Computed values

Formula & Symmetry & Method & Remark & Highest-frequency Γ mode without LO–TO splitting [cm⁻¹] \\
\hline
Pt5NiSi3 & Amm2, no. 38 & PET-OMat-S (machine-learned potential) & without LO-TO splitting & 401 \\